DFT results

HfO2 in the tetragonal P42/nmc structure with Gd replacing 12.5% of the cations, charge-balanced by vacancies on 3.12% of the O sites, polar-phase (001) in-plane lattice, ε_∥ = 0%, this phase in its lowest-energy epitaxial orientation, single quasirandom Hf28Gd4O62 supercell; r²SCAN+rVV10 (remark: the tetragonal cell is distorted, and is tetragonal only on average); mean Bader charge of Gd: 2.21 e
Hf0.25Zr0.75O2 in the tetragonal P42/nmc structure with Gd replacing 6.25% of the cations, charge-balanced by vacancies on 1.56% of the O sites, stress-free, Zr23Hf7Gd2O63 SQS supercell, one configuration; r²SCAN+rVV10; mean Bader charge of Gd: 2.22 e; mean Bader charge of Zr: 2.69 e; mean Bader charge of Hf: 2.73 e; mean Bader charge of O: -1.36 e